| Formula | Space group | System | Theory | Remark | Result |
|---|---|---|---|---|---|
| Nb_Ti at the 180° (110) domain wall in tetragonal PbTiO3 | - | with a and b clamped to SrTiO3, charge +1, defect at (0.5, 0.5, 0.5) of the non-polar parent's cell, one defect per 91 Å² of wall | HSE06 on r2SCAN+rVV10 geometries | not checked against measurements; may not be converged with the cell's length | activation energy for motion of an equal area of pristine domain wall 0.432 eV |
| sinoite (N2OSi2) | - | antimony on the silicon site (SbSi), charge 0, spin 1/2, about C1 symmetry, nucleus: Si with 1 O at 1.64 Å and 3 N at 1.71 to 1.73 Å, 3.09 Å from the atom with the most spin | DD-PBE0 on HSE06 geometries | - | Voronoi spin population of the atom 0.000 electrons |
| gas-phase dissociation InMe(NMe2)2 → In(NMe2)2 + CH3 | - | - | PBE0-D3(BJ)//ωB97X-D3(BJ) | not checked against measurements | BDE at 0 K 2.53 eV |
| reaction Co(tmeda)Cl2* + Si* → Co(tmeda)Cl* + SiCl* on Si-terminated CoSi2(111) | - | tmeda: tetramethylethylenediamine | harmonic transition-state theory on optB88-vdW//rev-vdW-DF2 | the same calculation in rev-vdW-DF2 missed its lab check on barriers; only an estimate, as no saddle converged | log10(kf/s⁻¹) at 200 °C, per site at unit coverages 7.7; log10(kf/s⁻¹) at 300 °C, per site at unit coverages 8.2; log10(kf/s⁻¹) at 400 °C, per site at unit coverages 8.6; log10(k_rev/s⁻¹) at 300 °C, per site at unit coverages 2.3 |
| In_Al near the a-Al2O3/a-InGaZnO4 interface | - | 0.2 Å into the amorphous InGaZnO4 from interface 1, at a site bonded to 5 O | TASK | one site in one model; one charge is only metastable; the same calculation in HSE06 missed its lab check | +1/0 CTL referenced to the VBM of amorphous InGaZnO4 -0.01 eV |
| La7Ir3 | P63mc | r2SCAN structure | r2SCAN+SOC + Boltzmann transport with a constant relaxation time | the same calculation in r2SCAN missed its lab check on Hall coefficients for a constant mean free path | ordinary RH at 295 K (H ∥ a, low-field limit, negative if electron-like) 6.88 ×10⁻¹⁰ m³/C; initial slope dρ_H/dB of the ordinary Hall resistivity at 295 K for B ∥ c (negative if electron-like) -5.95 ×10⁻¹⁰ m³/C; low-field ordinary Hall constant at 295 K, averaged over field directions (positive if hole-like) 2.60 ×10⁻¹⁰ m³/C |
| tetragonal Al2Cu | #140 | free-standing (110) slab, 2.83 nm thick,, 27 atomic layers, both faces Al-terminated and cut 0.77 Å above the next Cu layer, 300 K, current along [1-1-1] | r2SCAN | not checked against measurements | conductance per unit width in the ballistic limit 31.6 G₀/nm; G_ballistic/A 0.867 ×10¹⁵ S/m²; per-area ballistic conductance ratio (G/A)/(G/A)_bulk 0.908; conductivity relative to bulk at the same constant relaxation time 0.768 |
| the aqueous equilibrium [VOF4(H2O)]⁻ + HF ⇌ [VF5(OH)]⁻ + H2O | - | - | r2SCAN-D4/SMD//B3LYP-D4 with no outer waters | not checked against measurements, and ωB97M-V/SMD's mean absolute error on binding constants is 8.1 log units | log K at 25 °C -10.3 |
| Mo(110) with 3.6 Cl per nm² on its terrace | - | etch step *MoCl3 + *Cl → MoCl4(g) (the Mo is an adatom, and takes Cl from the terrace), 1.12 nm² cell | RPBE//r2SCAN+rVV10 | not checked against measurements | reaction energy to the adsorbed product in its lowest form found -0.27 eV |
| BN | F-43m | interstitial Fe | DD-RSH-CAM | a lower state may be missing; this method missed its lab check on levels | ZPL position for electron capture by a center of charge +2 3.70 eV; Franck–Condon relaxation energy on electron trapping by the +2 charge state 0.67 eV; average phonon energy ⟨ħω⟩ for electron trapping at a defect of charge +2 143 meV; lower limit of the Huang-Rhys parameter for electron capture at q = +2 4.7; classical energy barrier to non-radiative electron capture by the defect in charge state +2 3.43 eV; photoluminescence peak energy for radiative recombination of a conduction-band electron with the defect in charge state +2 3.03 eV |
| a-InGaZnO4 | - | O atom (of a hydroxyl; neighbours Zn at 1.98 Å (which has 4 O), In at 2.20 Å (6 O), In at 2.46 Å (6 O); H at 0.980 Å; 0.98 Å from the defect) at interstitial H (charge +1; as a hydroxyl; nearest metals Zn at 2.4 Å, In at 2.7 Å, In at 2.9 Å, Zn at 2.9 Å and In at 2.9 Å), 1 eV broadening, energy scale calibrated to ZnO's measured peak | r2SCAN with a full core hole | not checked against measurements; a learned potential made the glass; includes a lasting rearrangement of the glass | O K-edge absorption intensity at the top of peak 1 of 2 (as a cross section) 1.22 Mb; σ_peak (O K-edge, 2nd of 2 peaks) 1.09 Mb |
| atomic N adsorbed on fluorinated bixbyite Y2O3(111), with 3.1 bridging F per nm² | - | coverage 0.52 per nm² | ωB97M-V//r2SCAN+rVV10 | not checked against measurements; a bond of the surface opens | adsorption energy (negative if bound) -1.75 eV; energy of adsorption from half an isolated N2 molecule 3.26 eV |